Calculated properties

The (010) surface of Pb5Sn2S7 (space group P-1) (13.0 Å film) was studied in rev-vdW-DF2, where its electron affinity equals 3.72 eV. Within DFT-LDA, a two-dimensional (2D) nanosheet of WSTe (space group Pmma) (1 layer) is found to have an electron affinity of 3.69 eV. Within r2SCAN meta-GGA, the (11-20) facet of cesium yttrium thallium selenide CsY2TlSe4 (space group P-6m2) (8.3 Å film) is found to have an electron affinity of 2.22 eV. Within r2SCAN meta-GGA, the (010) surface of In2AlP3 (space group Cmc21) (10.5 Å film) is found to have an electron affinity of 3.75 eV. Within HSE06 hybrid DFT, the (11-20) facet of lanthanum cobalt aluminum oxide La2CoAlO6 (space group R-3) (5.4 Å film) is found to have an electron affinity of 3.89 eV. The (110) facet of strontium indium arsenide Sr3In2As4 (space group C2/m) (12.1 Å film) was studied in HSE12s, where its electron affinity equals 2.51 eV. Pt3SSe3Te2(010) surface (space group Cm) (3.9 Å film) was studied in HSE06 hybrid DFT (remark: doubtful: this k-mesh is coarse for a metal), where its electron affinity equals 4.19 eV. A two-dimensional (2D) nanosheet of CaS2O6 (space group R3) (1 layer) was studied in DFT-LDA, where its electron affinity equals 2.46 eV. Within HISS+SOC, the (100) facet of magnesium cadmium selenide MgCd2Se3 (space group C2/m) (11.8 Å film) is found to have an electron affinity of 3.94 eV. A sheet of ZrPt4S5Se5 (space group Cm) (2 layers) was studied in HSE06+D3(BJ) (remark: doubtful), where its electron affinity equals 4.77 eV. A thin film exposing the (100) face of barium ytterbium nickel oxide BaYb2NiO5 (about 7 Å thick) was studied in MGGAC (remark: doubtful; 4f levels left out), where its electron affinity equals 1.56 eV. Within HSE06 hybrid DFT, a thin film exposing the (001) face of calcium peroxide (CaO2) (about 14 Å thick, with Ba for the outermost Ca) is found to have an electron affinity of 0.55 eV.